MACE-MPA-0 (machine-learned potential) gives trigonal Mg2CdHgSe4 (magnesium cadmium mercury selenide) in P3m1, no. 156 (remark: without LO-TO splitting) a highest Γ-point phonon frequency of 269 cm^-1. EAM (force field) predicts that Co3Ni2 in R-3m (remark: without LO-TO splitting) has a highest Γ-point phonon frequency of 302 cm^-1. GGA-PBEsol gives Mo2CoNi in I4/mmm (remark: without LO-TO splitting) a highest Γ-point phonon frequency of 243 cm^-1. PET-OMat-S (machine-learned potential) gives monoclinic MgV2Se4 (magnesium vanadium selenide) in C2/m, no. 12 (remark: without LO-TO splitting) a highest Γ-point phonon frequency of 333 cm^-1.